AlCu2Ni [F-43m, No. 216] by EAM (force field) → lowest zone-center optical phonon frequency (negative if imaginary) 168.9 cm⁻¹